At the PBE level, ordered Cd0.5Hg0.5Te0.125S0.375Se0.5 (space group R3m) shows a volume of 29.9 Å³/atom.